MgLa2MnO6 (R-3), (11-20) surface, 5.5 Å film
functional: HSE06 hybrid DFT
surface formation energy: 1.15 J/m^2

GeSi3C3Sn (No. 6), Bi_Sn, 1 of 4 replaced
functional: r2SCAN+SOC
substitution energy E_sub: 1.61 eV

Al2AsSb (R-3m), neutral H interstitial, 28-atom cell
functional: HSE06 hybrid DFT
average DOS within approximately ±0.4 eV of the Fermi level: 0.282 states/eV per atom

MnRuSe2 (P-4m2), sheet, 4 layers
functional: r2SCAN+D3(BJ)
remark: doubtful
WF: 4.49 eV

rock-salt CrN (No. 225), Ga_Cr, 1 of 16 replaced
functional: HISS
remark: not the ground state; doubtful
total magnetic moment per cell: 45 Bohr magnetons

Sc8P2As2BiSb3 (C2/m)
functional: PET-OMat-S (machine-learned potential)
enthalpy of formation: -1.10 eV per atom

BaCu2O2 (No. 141), Br_O, 1 of 12 replaced
functional: HSE06 hybrid DFT
remark: doubtful: a missing or small moment may come from starting with too little spin, or none
computed largest gap near EF: 2.236 eV
computed energy of the lowest unoccupied state relative to the highest occupied state: 0.000 eV
total magnetic moment per cell: 0.000 Bohr magnetons
maximum atom-resolved spin moment: 0.000 Bohr magnetons

ZrTe3 (P21/m), sheet, 1 layer
functional: DFT-LDA
remark: doubtful: it includes the strain energy of another functional's geometry
enthalpy of formation: -0.67 eV per atom

KBiSSe (Cm)
functional: HSE06 hybrid DFT
computed band-gap energy: 1.96 eV

Cu3Sn(10-10) surface (No. 194), film 14.3 angstroms in thickness
functional: DFT (PBEsol)
average DOS within approximately ±0.2 eV of the Fermi level: 0.370 states/eV per atom

CsRb2Au3As2 (No. 166)
functional: DFT (PBEsol)
computed largest gap near EF: 1.100 eV
computed energy of the lowest unoccupied state relative to the highest occupied state: 1.100 eV

NiAgPd2In (Cm)
functional: DFT (PBEsol)
volume per atom: 15.6 Å^3/atom

Ag2HgSnSe2Te2 (No. 5), Mn_Ag, 1 of 8 replaced
functional: HSE06 hybrid DFT
substitution energy E_sub: -0.66 eV

RuRh3Al4 (No. 47), neutral Ru_Rh (site 1 of 2), pure-element reservoirs, 32-atom supercell
functional: MS0
remark: doubtful: it includes the strain energy of another functional's geometry
ΔEf: 0.77 eV

Al2Ga6TeS5Se2 (Cm)
functional: r2SCAN+D3(BJ)
remark: doubtful: it includes the strain energy of another functional's geometry
energy of mixing ΔE_mix (reference states: AlGa3Te3Se and AlGa3S3Se, both in space group P3m1): 16.48 meV per atom

rock-salt ZnO, Zn-site vanadium, 6.25% V substitution
functional: optPBE-vdW
remark: doubtful: the moment doesn't fit the electron count, so bands are partly filled on this k-mesh
computed largest gap near EF: 0.900 eV
computed energy of the lowest unoccupied state relative to the highest occupied state: 0.000 eV
experiment: undoped ZnO (phase not stated): band gap 3.2 eV (near room temperature)

HfZr2In (P4/mmm)
functional: r2SCAN meta-GGA
volume per atom: 22.0 Å^3/atom

SiTe2, two-dimensional crystal
functional: r2SCAN meta-GGA
unit-cell edge length a: 6.837 angstrom
unit-cell edge length b: 8.872 angstrom
thickness excluding van der Waals radii: 3.736 angstrom

BaAu2SnSe2S2 (No. 5)
functional: r2SCAN meta-GGA
hole eff. mass (directional harmonic avg.): 0.626 m₀
energy of mixing ΔE_mix (reference states: BaAu2SnS4 and BaAu2SnSe4, both in space group I222): 4.741 meV per atom

Rb4KH5(11-20) surface (No. 166), film 6.2 angstroms in thickness
functional: HSE06 hybrid DFT
computed band-gap energy: 2.91 eV

Ta3Nb2W5(110) surface (No. 10), film 4.7 angstroms in thickness
functional: optPBE-vdW
remark: doubtful: it includes the strain energy of another functional's geometry
surface formation energy: 3.15 J/m^2

Ni2AgTe3 (No. 164), neutral Va_Ag, cell size N_atoms = 36
functional: TM
average DOS within approximately ±0.4 eV of the Fermi level: 0.389 states/eV per atom

Mg3La4Ag (No. 123), Hg_Ag, 1 of 4 replaced
functional: r2SCAN+SOC
remark: doubtful: it includes the strain energy of another functional's geometry
substitution energy E_sub: -0.78 eV

Y2Pt6P(0001) surface (No. 166), film 5.7 angstroms in thickness
functional: DFT (PBEsol)
remark: doubtful
average DOS within approximately ±0.2 eV of the Fermi level: 0.330 states/eV per atom